## non-crystalline InGaZnO<sub>4</sub>, In atom (neighbours O at 2.06, 2.12, 2.15, 2.19 and 2.38 Å; nearest metal Ga at 3.06 Å; 5.17 Å from the defect) at an O vacancy (charge +1; the missing O was bonded to 2 In, 1 Ga and 1 Zn; nearest metals In at 2.1 Å, In at 2.2 Å, Ga at 2.4 Å, Zn at 2.5 Å and In at 3.2 Å)
LAK on r2SCAN geometries results
remark: not checked against measurements; a learned potential made the glass; the isotropic part lacks core polarization; this form is never the stable one in HSE06
¹¹⁵In isotropic hyperfine coupling constant: 44.9 MHz
¹¹⁵In hyperfine coupling tensor principal component (smallest in magnitude): 43.5 MHz
A<sub>mid</sub>(¹¹⁵In) (hyperfine principal value of intermediate magnitude): 43.7 MHz
strongest principal hyperfine coupling to the indium-115 nucleus: 47.5 MHz